| crystal | case | functional | remark | result |
|---|---|---|---|---|
| bare Si(100), with buckled dimers (p(2×2)) | Si atom (in Cl3Si; bonded to 3 Cl, and to Si of the surface) of the adsorbed product of the step SiCl3* → SiCl2* + Cl* (earlier: Si2Cl6 dissociates at its bond to SiCl3; SiCl3 = trichlorosilyl), coverage 0.85 per nm² | r2SCAN ΔSCF on r2SCAN+rVV10 geometries | its lab check passed, but had no case like this; the product may have lower forms | core-level Si 2p3/2 binding energy (from the vacuum level of the adsorbate-free surface, calibrated to one measured line) 107.37 eV; core-level Si 2p3/2 binding-energy shift (relative to the substrate's own line) 3.13 eV; initial-state part of the Si 2p3/2 shift (relative to the substrate's own line) 2.26 eV; final-state (screening) part of the Si 2p3/2 shift (relative to the substrate's own line) 0.87 eV |
| H/Si₀.₅Ge₀.₅(100)-(2×1) with two H per dimer, one on each atom | surface Si atom (bonded to H, 2 Si and Ge, and to B of the adsorbate; 0.2 Å below the adsorbate-free surface's top heavy atom) beside intact adsorbed BH3, adsorbate coverage of 0.82 per nm² | r2SCAN ΔSCF on r2SCAN+rVV10 geometries | its lab check passed, but had no case like this; one random arrangement of the alloy | core-level Si 2p3/2 binding energy (from the vacuum level of the adsorbate-free surface, calibrated to one measured line) 104.84 eV; core-level Si 2p3/2 binding-energy shift (relative to the substrate's own line) 0.89 eV; initial-state part of the Si 2p3/2 shift (relative to the substrate's own line) 0.64 eV; final-state (screening) part of the Si 2p3/2 shift (relative to the substrate's own line) 0.25 eV |
| Mo(110) (clean surface) | Si atom (in SiH2; bonded to 2 H, and to 4 Mo of the surface) of reacted SiH3Cl (split into SiH2 (on Mo), H (on Mo) and Cl (on Mo)), adsorbate coverage of 0.89 per nm² | r2SCAN ΔSCF on r2SCAN+rVV10 geometries | its lab check passed, but had no case like this; other products may be lower | core-level Si 2p3/2 binding energy (from the Fermi level, calibrated to one measured line) 99.10 eV |
| clean β-Si₃N₄(0001) surface | Si atom (in C8H21N2Si; bonded to H and 2 N, and to N of the surface) of reacted SiH2(NEt2)2 (split into C8H21N2Si (on N and Si) and H (on Si)), adsorbate coverage of 0.67 per nm² | r2SCAN ΔSCF on r2SCAN+rVV10 geometries | its lab check passed, but had no case like this; the surface is metastable, as it has a lower form; other products may be lower | core-level Si 2p3/2 binding energy (from the vacuum level of the adsorbate-free surface, calibrated to one measured line) 107.53 eV; core-level Si 2p3/2 binding-energy shift (relative to the substrate's own line) 0.72 eV; initial-state part of the Si 2p3/2 shift (relative to the substrate's own line) 0.60 eV; final-state (screening) part of the Si 2p3/2 shift (relative to the substrate's own line) 0.12 eV |